Calculated properties

melt-quenched amorphous InGaZnO4 (quench rate 3 K/ps), O atom (bonded to 2 In and 1 Ga; to 2 In, 1 Ga and 1 Zn without the defect; 2.74 Å from the defect) at an O vacancy with one H 2.3 Å away (charge -1; as H on metal; the missing O was bonded to 2 In and 1 Ga; the metals nearest to the vacant site are Ga at 1.4 Å, In at 1.8 Å, In at 2.2 Å, Ga at 3.3 Å and Zn at 3.5 Å) by r²SCAN (remark: not checked against measurements; a learned potential made the glass; metals trap two of the electrons, and in HSE06 such forms are almost never as stable as charge +1; without the cell's charged background, about 0.2 eV higher per unit of positive charge; with the core hole its sign may differ) → O 1s BE shift (initial state only) vs. mean O BE of the defect-free film 0.01 eV, ΔE_B(O 1s, initial state) with respect to the same site in the defect-free cell -0.17 eV
a-InGaO (In:Ga = 1:2), O atom (bonded to 2 In and 1 Ga; to 3 In and 1 Ga without the defect; 2.61 Å from the defect) at interstitial H (charge +1; as a hydroxyl; nearest metals Ga at 2.4 Å, In at 2.6 Å, In at 2.7 Å, In at 2.9 Å and Ga at 3.1 Å) by r²SCAN (remark: not checked against measurements; a learned potential made the glass; without the cell's charged background, about 0.2 eV higher per unit of positive charge; with the core hole its sign may differ) → O 1s BE shift (initial state only) vs. mean O BE of the defect-free film -0.22 eV, ΔE_B(O 1s, initial state) with respect to the same site in the defect-free cell 0.09 eV
amorphous InGaZnO_x (In/Ga/Zn molar ratio 2/3/1), O atom (bonded to 1 In and 3 Ga; 3.37 Å from the defect) at an O vacancy holding one H (charge -1; as H on metal; the missing O was bonded to 1 In, 2 Ga and 1 Zn; nearest metals In at 1.6 Å, Ga at 2.0 Å, Ga at 2.1 Å, Zn at 2.7 Å and Ga at 3.5 Å) by r²SCAN (remark: not checked against measurements; a learned potential made the glass; it may ionize in a larger cell; metals trap two of the electrons, and in HSE06 such forms are almost never as stable as charge +1; without the cell's charged background, about 0.2 eV higher per unit of positive charge; with the core hole its sign may differ) → O 1s BE shift (initial state only) vs. mean O BE of the defect-free film -0.01 eV, ΔE_B(O 1s, initial state) with respect to the same site in the defect-free cell -0.32 eV